With HSE06 hybrid DFT, we obtain for ordered Al₀.₇₅Ga₀.₂₅SbO₄ in C2, no. 5 (remark: doubtful: it includes the strain energy of another functional's geometry) an energy of mixing from GaSbO4 and AlSbO4 in the Pnc2 structure of 1.434 meV/atom.